CH₃O adlayer on Si-terminated Mo₃Si(110), 1.35 nm² cell by rev-vdW-DF2 -> φ (coverage 7.4 nm⁻²) 3.60 eV, average QTAIM (Bader) charge per adsorbate at 7.4 nm⁻² -0.81 e, φ (coverage 8.9 nm⁻²) 3.05 eV, average QTAIM (Bader) charge per adsorbate at 8.9 nm⁻² -0.81 e, φ (coverage 9.6 nm⁻²) 3.05 eV, average QTAIM (Bader) charge per adsorbate at 9.6 nm⁻² -0.78 e
MgO, Mn substituting for Mg, charge +2, 3 unpaired electrons, no free-carrier scattering, 1e20 defects/cm³ by PBEsol (partly with r2SCAN force constants) + T-matrix and Boltzmann transport (remark: the same calculation in r2SCAN missed its lab check on dopants that give free carriers; the defect's scattering is probably a little low; leaves out scattering by the defect's spin or reorientation) -> average rate of phonon scattering by defects at 2 THz from bond-stiffness changes alone 0.11 ns⁻¹, average rate of phonon scattering by defects at 3 THz from bond-stiffness changes alone 0.50 ns⁻¹, average rate of phonon scattering by defects at 4 THz from bond-stiffness changes alone 1.6 ns⁻¹, average rate of phonon scattering by defects at 6 THz from bond-stiffness changes alone 25 ns⁻¹, average rate of phonon scattering by defects at 8 THz from bond-stiffness changes alone 80 ns⁻¹, average rate of phonon scattering by defects at 12 THz from bond-stiffness changes alone 150 ns⁻¹
(40-45)[1-210] STGB in hcp Ru by DFT (PBEsol) (remark: not checked against measurements) -> separation energy 5.21 J/m²
hydroxylated alpha-Al₂O₃ (0001) surface with 15.3 bridging OH groups per square nanometre, reaction Ru(chd)(CO)3 → Ru(chd)(CO)2* + CO (neutral ligand's displacement; chd = 1,3-cyclohexadiene), 1.37 nm² cell by r2SCAN+rVV10 (remark: not checked against measurements) -> adsorption energy prior to reaction, negative for binding -0.77 eV, E(separated products) − E(separated reactants) 1.26 eV, ΔE_rxn from the separated reactants to the separated products, at the most favourable site found 0.58 eV, E_rxn with the gaseous product still adsorbed, relative to the separated reactants 1.00 eV, energy required to desorb the gaseous product 0.25 eV
low-density amorphous structure of InGaZnO₄ at 4.75 grams per cubic centimetre, Ga atom (bonded to 4 O; 3.47 Å from the defect) at interstitial H (charge +1; as a hydroxyl; nearest metals Zn at 2.4 Å, Ga at 2.5 Å, Ga at 2.6 Å, In at 2.8 Å and In at 3.0 Å) by r2SCAN meta-GGA (remark: such values missed their lab check; a learned potential made the glass; includes a lasting rearrangement of the glass) -> ⁷¹Ga C_Q 14.4 MHz, quadrupolar asymmetry parameter ηQ 0.42
interstitial H in a non-crystalline In-Ga-Zn mixed oxide (In:Ga:Zn = 3:1:1 by moles of metal), mean over O sites bonded to 1 In + 1 Ga + 2 Zn by r2SCAN meta-GGA (remark: a learned potential made the glass; not checked against measurements) -> E − ⟨E⟩ over O sites at q = +1 0.11 eV
interstitial O in a non-crystalline In-Ga-Zn mixed oxide (In:Ga:Zn = 1:1:2 by moles of metal), at a site where it rests at charge 0 as a peroxide ion, with O bonded to Ga at 2.13 Å, Zn at 2.16 Å, In at 2.22 Å, and O bonded to Ga at 1.91 Å, Zn at 2.10 Å, Zn at 2.11 Å by r2SCAN meta-GGA (remark: a learned potential made the glass; not checked against measurements, and a related check on crystals missed; the RPA puts such levels lower in energy; one site in one model; includes a lasting rearrangement of the glass) -> (0/2−) thermodynamic transition level below the conduction band edge 0.62 eV
3R-stacked bilayer WS₂ (AbA BcB), under a vertical pressure of 8 GPa, sites lettered from the bottom, anions in capitals by optB86b-vdW (remark: not checked against measurements) -> valence band edge referenced to the upper vacuum level -5.157 eV, vacuum-aligned CBM (top-side vacuum reference) -4.230 eV